First-principles data

1. orthorhombic Ga3 Ge1 Sc4 [Pmm2, No. 25], V_Sc⁰ center (next to 6 Ga and 1 Ge), 32-atom cell, from the pure elements: LDA (remark: doubtful: it includes the strain energy of another functional's geometry) formation energy 3.5 eV
2. hexagonal Au2 Sb1 [P6₃/mmc, No. 194], (112̄0) surface plane, 4.2 Å film: MS-PBEl (remark: doubtful: it includes the strain energy of another functional's geometry) surface energy 0.4 J/m²
3. B1 BaO, Ce_Ba center, 6.25% Ce: PBEsol (remark: doubtful: the moment doesn't fit the electron count, so bands are partly filled on this k-mesh) net spin moment of the cell 1.059 μB, largest spin moment on one atom 0.566 μB
4. cubic Al2 Fe1 Ru1 [Fm3̄m, No. 225], Pb_Al center, 1 in 16: AM05 (remark: doubtful) net spin moment of the cell 9.316 μB
5. Ta5Ru [P4/mmm], (110) surface, 4.5 Å film: HSE06 calculated band gap 0.0 eV
6. tetragonal Au1 Sn4 [I4₁/a, No. 88], (110) surface plane, 6.6 Å film: optB86b-vdW work function 4.4 eV
7. tetragonal Br5 Cs2 Ni1 [I4mm, No. 107], (100) surface plane, 18.8 Å film: HSE06 electron affinity 5.8 eV
8. orthorhombic Mn1 Ru6 V5 [Cmmm, No. 65], (010) surface plane, 18.9 Å film: WC (remark: not the ground state) calculated band gap 0.0 eV